Computed values

Mo2O4(AsO4)F [P-42_1m] was studied in HSE06+D3, where its calculated E_g equals 4.13 eV.
Within r²SCAN, Fe2BeB2 [P4/mbm] is found to have a theoretical density of 6.04 g/cc, an energy relative to competing phases of -66 meV per atom, an atomisation energy per atom of 5.41 eV per atom and a total DOS at the Fermi energy of 0.26 per eV per atom.
Within r2SCAN+U, BaMnP2O7 [P-1] is found to have a calculated E_g of 4.56 eV.
Ca3(BO3)2 [R-3c] (gap: HSE06, wavelength: 589, thickness: 500) was studied in r2SCAN with independent particles and HSE06's gap, at 589 nm, where its sub-direct-gap refractive index n(589 nm) equals 1.73 and its Δn at 589 nm (for hν < direct E_g) equals 0.095.